Simulation summary

- Mn₂CdBr₆ (P3̄1m), two-dimensional structure, 1 layer: r²SCAN+rVV10 electron affinity 3.77 eV
- Zn₃CdMgTe₅, (010) surface slab, about 9 Å thick (on the ordered crystal's own axes): HSE ionization potential 5.85 eV
- Ba2CuO3 (Immm), Bi substituting for Cu, 1 in 5: HSE substitution energy -0.31 eV
- Ga₅FeRu₄ (P4/mmm), (101)-oriented surface, 11.7 Å film: HSE net moment 0.40 μB per atom
- AgCuNi₂Co₂Al₂ (Cmmm): r²SCAN density of states within about 0.4 eV of the Fermi level 0.632 states/eV per atom, spin polarisation near the Fermi level -49.00 %, largest spin moment on one atom 1.270 μB
- Hg₂Cd₂STe₃ (Cm), (010)-oriented surface, 4.5 Å film: HSE electron affinity 3.48 eV
- Y₆As₅Bi (C2/m): GGA-PBEsol volume 24.8 Å³ per atom
- CdHg4Te5 (I-4), Sb substituting for Te (next to 4 Hg), 1 in 15: GGA-PBEsol substitution energy 0.88 eV